DFT results

Co on Si's site in Si2N2O (Cmc21) (in its lowest form at each charge) was studied in DFT-HSE06 (remark: not checked against measurements), where its (0/−1) CTL above the VBM equals 1.29 eV, its pressure dependence of the (0/-1) level above EV, d(ET − EV)/dP equals 21 meV/GPa and its pressure coefficient of the (0/-1) transition level relative to the conduction band, as depth below the CBM equals 37 meV/GPa.
Within PBE0-D3(BJ), gaseous HfCp2Cl2 is found to have a shortest centre–ligand Hf–C bond length of 2.480 angstrom, a largest Hf-C separation between central Hf and a ligand C of 2.519 angstrom, a Hf-Cl bond length (central atom to ligand) of 2.398 angstrom, an intrinsic atomic orbital charge on the central Hf of 1.22 e and a Bader charge of the central Hf atom of 2.26 e.
Within DFT-r2SCAN, Mo substituting for Si at the coincidence interface of tetragonal MoSi2(110) with Ti(0001) (one antisite atom per 0.71 nm², matched at 4:9 surface cells, rotated by 0.1°, Ti strained by 2.8% and 2.5%) (remark: not checked against measurements; an idealized interface, with no sites tried inside the Ti; a lower, rearranged form isn't counted) is found to have a ΔE_seg for the lowest-energy segregation site, bulk MoSi₂ substitutional reference (negative = attractive) of -2.23 eV.
5-atom Rh nucleus on an Ir(111) substrate (lowest flat-lying form) was studied in r2SCAN+rVV10 (remark: its magnetic state differs between methods), where its r_min(Rh-Rh) within the cluster equals 2.62 angstrom, its min. distance to a surface iridium atom equals 2.56 angstrom, its net atomic charge summed over the cluster, Bader method equals 0.25 e, its cluster-projected net spin moment, Hirshfeld scheme equals 5.0 μB and its energy to detach the cluster from the support with its shape held frozen (positive if bound) equals 14.74 eV.
adsorbed Rh(CH₂CHCH₂)₃ on Rh(111) with preadsorbed CH₂CHCH₂ at 1.9 per nm² (1.57 nm² cell) was studied in optB88-vdW//rev-vdW-DF2 (remark: the same calculation in rev-vdW-DF2 missed its lab check on clean surfaces; it may split as it lands; it binds differently on the clean surface), where its ΔΔE_ads vs. clean surface (positive = weaker binding) equals 0.13 eV.
The initial uptake of tetrakis(dimethylamido)hafnium after the inhibitor trimethoxy(propyl)silane (100 Pa; a layer with a one-molecule gap in each cell wherever it stays) on bare W(110) versus amorphous Ta2O5 with 4.7 OH per nm² (precursor at 10 Pa) was studied in transition-state theory on r2SCAN+rVV10 (no better than guessing on published processes) (remark: this method missed its lab check on sticking probabilities; first steps on ideal surfaces, not a film's selectivity; one patch of a glass that a learned potential made; the slab has a lower form; this approach missed its lab check on selectivity; uptake on Ta2O5 may be too high), where its log10 uptake rate on W(110) minus log10 uptake rate on Ta₂O₅ at 150 °C equals 0.0.
Within B2GP-PLYP-D3(BJ)//ωB97X-D3(BJ), dissociative ionization of gaseous TiCl by electron impact to give Ti + Cl⁺ + 2 e⁻ (remark: not checked against measurements; a ground state's spin is unsure) is found to have a thermodynamic threshold (T = 0 K) of 17.16 eV.
One triplet O2 molecule in non-crystalline SiO₂ of normal mass density from a bond-switching simulation (at one cell's bottleneck, in a ring of 10 Si and 10 O atoms, centred 2.62 Å from the nearest atom of the undisturbed glass, closest contact O to O 2.64 Å) was studied in PBE0-D3(BJ) on r2SCAN+rVV10 geometries (remark: the same calculation in r2SCAN+rVV10 missed its lab check on average over such films; the glass is a bond-switching model; the search can miss sites where the gas takes an electron or reacts), where its Ea for permeation (highest transition state on the easiest route through the glass vs. the free gas) equals 0.25 eV and its ETS − E_min for diffusion (TS: highest point of the easiest path through the glass, min: lowest-energy site) equals 0.48 eV.
Within DFT-PBEsol, polar orthorhombic (Pca21) ZrO₂ with Ca on 3.12% of the cation sites and compensating vacancies on 1.56% of the O sites ((111) film at -2% biaxial strain, one quasi-random Zr31CaO63 cell, uniform polarization reversal through the tetragonal structure) (remark: not checked against measurements) is found to have a ferroelectric switching barrier of 29.9 meV per formula unit, a ΔE(reversed − initial), same dopant site occupancy of 18.6 meV per formula unit and a spontaneous polarization Ps (half the switched charge along c) of 52.2 μC/cm2.
one Sr atom on free-standing graphene with a divacancy was studied in rev-vdW-DF2 on r2SCAN+rVV10 geometries (remark: not checked against measurements; assumes that the spin changes freely), where its penetration barrier through the sheet from the landing site equals 4.62 eV.
The recoil ejection of SiF from the surface of initially clean Si(100)-p(2×2) (asymmetric dimers) with 6.8 F/nm² added (kick along the outward normal to the group SiF as a whole, which has 3 Si-Si bonds to the surface and whose Si lies 1.51 Å below the highest atom, 1.18 nm² cell at 0 K) was studied in r2SCAN molecular dynamics (remark: this method missed its lab check on differences between elements' cohesive energies; the threshold for a recoil of one of its atoms alone could be quite different), where its minimum recoil energy for ejection equals 8.17 eV and its recoil threshold energy normalised by the frozen-atom removal energy equals 1.30.
Within ωB97M-V//r2SCAN+rVV10, the reaction Al* + BF3(g) → [1 B in Al's place]* + AlF3(g) at a top Al atom (originally bonded to 3 O) on bare amorphous Al2O3 (1.11 nm² cell) (remark: not checked against measurements; one patch of a glass that a learned potential made) is found to have an energy change of the conversion reaction of -0.22 eV.